A P vacancy in manganese tetraphosphide (MnP4) (Cc) (site at 0.29 0.06 0.52, multiplicity 4, Wyckoff letter a) was studied in r2SCAN with HSE06 band edges (remark: further charges may be stable), where its E_ZPL (hole capture, initial charge -1) equals 1.01 eV, its structural relaxation energy after a defect of charge -1 captures a hole equals 0.11 eV, its mean energy of the phonons coupled to hole capture by a centre of charge -1 equals 36 meV, its lower bound on the Huang–Rhys factor S for hole capture in charge state -1 equals 3.0, its classical nonradiative hole-trapping barrier (defect charge -1 before capture) equals 1.89 eV and its photoluminescence peak energy for radiative recombination of a valence-band hole with the defect in charge state -1 equals 0.90 eV.

Within r²SCAN, a chemically disordered alloy of Zn0.875Cu0.125O (P6_3mc) is found to have an average Zn–O nearest-neighbor distance of 1.97 Å and an average Cu–O nearest-neighbor distance of 1.97 Å.

a La3FeAlS7(10-10) slab (P6_3) (outermost layer a half layer of Fe, subsurface S, from the bulk band edges) was studied in HSE, where its E_vac − E_VBM equals 5.6 eV.

Within r2SCAN with HSE06 band edges, Al-site Ti in rocksalt aluminum nitride is found to have a free-to-bound emission linewidth at 300 K (electron capture in charge state +1) of 0.65 eV.